Calculated properties

In2SbP in I-42d / hybrid DFT (HSE06) / calculated band gap 0.76 eV
ordered PbGe0.875Si0.125F6 in P-1 / PBE0 / calculated band gap 7.58 eV